clean (110)-oriented In0.5Ga0.5As surface, surface Ga atom (bonded to 3 As, and to O of the adsorbate; 0.6 Å below the adsorbate-free surface's top heavy atom) beside intact adsorbed H2O, coverage 0.69 per nm² by HSE06 ΔSCF on r²SCAN+rVV10 geometries (remark: its lab check passed, but had no case like this; the alloy is an ordered stand-in; its calibration, in a metal, may not carry over) -> BE(Ga 2p3/2) relative to E_vac of the surface prior to adsorption (single-line experimental calibration) 1121.99 eV
rock-salt magnesium oxide, nitrogen substituting for oxygen complexed with gallium substituting for magnesium (N_O–Ga_Mg), charge +1, spin 1/2, about C2v symmetry, nucleus: O with 6 Mg at 2.08 to 2.12 Å, 3.01 Å from the atom with the most spin, mean of 2 alike by r²SCAN on HSE06 geometries (remark: in a test radical the isotropic part was over 25% off the all-electron value) -> a_iso(¹⁷O) 1.74 MHz, electron–nuclear dipolar coupling constant T for ¹⁷O (A∥ = A_iso + 2T) -0.07 MHz
zinc-blende cadmium telluride, hydrogen at an interstitial site complexed with chlorine substituting for tellurium (H_i–Cl_Te), charge 0, Cs symmetry, local vibrational mode: the highest of 4, an asymmetric Cd-H-Cd stretch by DFT-r2SCAN (remark: rough, as the stretch pulls hard on its neighbours) -> harmonic vibrational wavenumber 1439 1/cm, harmonic frequency calculated in the 64-atom host supercell with one k-point 1431 1/cm, harmonic vibrational frequency of the deuterated defect (H → D) 1019 1/cm
hydroxylated α-cristobalite SiO2(101) (single silanols, 4.9 OH/nm²), band of the symmetric C-H stretch of CH3 bonded to Al (2 modes per cell) at the reacting site after the step O-SiMe3* + AlMe3 → O-AlMe2* + SiMe4 (earlier: SiMe3(NMe2) binds at O-H and loses NMe2 as HNMe2), 1.6 nm² cell by rev-vdW-DF2 (remark: not checked against measurements; the product may have lower forms) -> infrared intensity I⊥ (per cell, field perpendicular to the surface plane) 0.4 km/mol
In-Ga-O in the amorphous phase (In:Ga at. ratio 1:5), Ga atom (bonded to 6 O at 1.89 to 2.17 Å), defect-free, quenched sample 3 by HSE06 on r²SCAN geometries (remark: such values missed their lab check; a learned potential made the glass) -> nuclear quadrupole coupling constant C_Q of ⁷¹Ga -17.9 MHz
gaseous ScMe2, name: dimethylscandium by binary-encounter-Bethe (BEB) theory on G0W0 levels//ωB97X-D3(BJ) (remark: not checked against measurements) -> total electron impact ionisation cross-section at 8 eV 0.371 Å², total electron impact ionisation cross-section at 10 eV 1.02 Å², total electron impact ionisation cross-section at 12 eV 1.95 Å², total electron impact ionisation cross-section at 15 eV 3.66 Å², total electron impact ionisation cross-section at 20 eV 6.38 Å², total electron impact ionisation cross-section at 30 eV 9.72 Å²
6-layer WSe2 in AbA BcB AbA CaC BcB CaC stacking, sites lettered from the bottom, anions in capitals by rev-vdW-DF2 with spin-orbit coupling (remark: not checked against measurements) -> contribution of layer 6 from the bottom to the valence band maximum 0.00 %, conduction band minimum at 0.56 of the way along Γ–K relative to the top vacuum level -4.131 eV, fraction of the CBM probability density in layer 1 from the bottom 1 %, fraction of the CBM probability density in layer 2 from the bottom 3 %, fraction of the CBM probability density in layer 3 from the bottom 12 %, fraction of the CBM probability density in layer 4 from the bottom 30 %
wurtzite gallium nitride, phosphorus at an interstitial site (P_i), neutral, 1 unpaired electron, 1e20 defects/cm³, 300 K, relaxation-time approximation by r²SCAN + T-matrix and Boltzmann transport (remark: this method missed its lab check; leaves out scattering by the defect's spin or reorientation) -> frequency below which phonons contribute 50% of κL 2.0 THz, cutoff phonon mean free path for 50% accumulation of κ_lat 800 nm